First-principles data

SrLa$_{5}$Au$_{6}$ [Cmmm, No. 65] by DFT (r2SCAN) => calculated energy band gap 0.0 eV
2H delafossite CuAlO$_{2}$, Ag incorporated on the Al sublattice, 1 of 8 replaced by DFT (r2SCAN) (remark: doubtful: the moment doesn't fit the electron count, so bands are partly filled on this k-mesh) => calculated maximum bandgap in the neighbourhood of the Fermi energy 1.252 eV, calculated energy gap between occupied and unoccupied states 0.000 eV
ordered Cs$_{0.25}$Rb$_{0.75}$SnBi [Cm, No. 8] by vdW-DF (remark: doubtful: it includes the strain energy of another functional's geometry) => heat of formation -0.4 eV per atom
Sr4O3F2 [C2/m], (010) surface, 3.6 Å film by hybrid DFT (HSE06) => calculated min. direct gap 3.064 eV